Simulation summary

crystal  system  theory  remark  reaction energy (electronic) [eV]  Δ<sub>r</sub>G at 200 °C, p<sub>i</sub> = 1 bar for every gas [eV]  Δ<sub>r</sub>G at 300 °C, p<sub>i</sub> = 1 bar for every gas [eV]  Δ<sub>r</sub>G at 400 °C, p<sub>i</sub> = 1 bar for every gas [eV]
reaction Mo((CH3)3CN)2Cl2(g) + 9 H2O2(g) → Mo(s) + 2 CH3CN(g) + 4 CO(g) + 2 HCl(g) + 14 H2O(g)  -  rev-vdW-DF2  this method missed its lab check, putting depositions too far uphill  -18.48  -27.84  -29.61  -31.35
reaction Ru(acac)3(g) + 9/2 H2(g) → Ru(s) + 3 CH3CCH(g) + 3 C2H2(g) + 6 H2O(g)  acac: acetylacetonate  r2SCAN+rVV10//rev-vdW-DF2  this method missed its lab check, putting depositions too far uphill  11.74  6.00  4.81  3.63